Computed values

According to r2SCAN, monoclinic AgAu3Sb4Te4 (space group Cm, no. 8) has an average volume per atom of 29 Å³ per atom.

According to r2SCAN, triclinic ordered Sn0.25Si0.75 (space group P1, no. 1) has a median energy of optical transitions of 2.801 eV and a ΔH_mix from the P43212 end members Si and Sn of 97.07 meV atom⁻¹.

At the PBEsol level, an In-on-Hg substitution (InHg) in orthorhombic ordered Cd0.75Hg0.25Te (space group Amm2, no. 38) (1/4 substitution) (remark: doubtful) shows a substitutional energy of 0.1 eV.

At the PET-OMat-S (machine-learned potential) level, a neutral Te vacancy (VTe) (next to 6 Sb) in trigonal silver antimony telluride (AgSbTe2) (space group P-3m1, no. 164) (36 atoms per supercell, pure elements as reference) shows a defect formation enthalpy ΔHf of -0.4 eV.

At the r²SCAN+D3(BJ)+SOC level, neutral Sc on the Rh site (ScRh) (next to 8 Sc) in tetragonal Sc4Rh5In (space group P4/mmm, no. 123) (40 atoms per supercell, pure elements as reference) (remark: doubtful: it includes the strain energy of another functional's geometry) shows a defect formation enthalpy ΔHf of 3.0 eV.

At the PBEsol level, a neutral Ni vacancy (VNi) (site 2 of 4) in monoclinic PdNi3N (space group Cm, no. 8) (30 atoms per supercell, pure elements as reference) shows a defect formation enthalpy ΔHf of 1.5 eV.

At the PBEsol level, the (101) surface of rutile VO2 (space group P42/mnm) (11.9 Å film) shows a magnetization M of 0.3 Bohr magnetons per atom.

At the vdW-DF2 level, trigonal SrMgAl2Si2 (space group P-3m1, no. 164) shows a formation energy per atom of -0.2 eV/atom.

At the PET-MAD-S 1.6 (machine-learned potential) level, a neutral Si vacancy (VSi) (site 3 of 11) in monoclinic Ge3Si11 (space group Cm, no. 8) (28-site supercell, μ_Si at the Si-rich limit) shows a defect formation enthalpy ΔHf of 3.5 eV.

According to vdW-DF-cx, monoclinic MnNiSe2S2 (space group Cm, no. 8) (remark: doubtful: it includes the strain energy of another functional's geometry) has a formation energy per atom of -0.5 eV/atom.

According to HSE06, a (101) slab of tetragonal PdTl2 (space group I4/mcm, no. 140) (6.5 Å thin film) has a density of electronic states g(E) within roughly 0.2 eV on either side of the Fermi level of 0.410 states/eV per atom.

At the r2SCAN level, a neutral Au vacancy (VAu) (site 1 of 3) in tetragonal Au5Zn4Ge (space group P4/mmm, no. 123) (40 atoms/cell) shows an average displacement of first-nearest-neighbor atoms away from the defect site of -0.099 Å and a greatest distance moved by any host atom of 0.168 Å.

At the HSE06+D3(BJ) level, Ca3Sb2S4Te2 (space group C2/m) shows a computed largest eigenvalue gap in the neighborhood of the Fermi level of 1.564 eV and a computed ε(lowest unoccupied) − ε(highest occupied) of 1.564 eV.

According to PBEsol, a (11-20) slab of rhombohedral discandium carbide (Sc2C) (space group R-3m, no. 166) (13.2 Å thin film) has a surface energy σ of 1.8 J m-2.

According to HSE06, KIBr6 (space group C2/m) (remark: doubtful: the k-points may have missed a band edge, or a crossing of bands) has a computed largest eigenvalue gap in the neighborhood of the Fermi level of 2.383 eV and a computed ε(lowest unoccupied) − ε(highest occupied) of 2.383 eV.

According to HSE06, tetragonal Sr2Cu4Ga3Sn (space group P-4m2, no. 115) has a density of electronic states g(E) within roughly 0.4 eV on either side of the Fermi level of 0.363 states/eV per atom.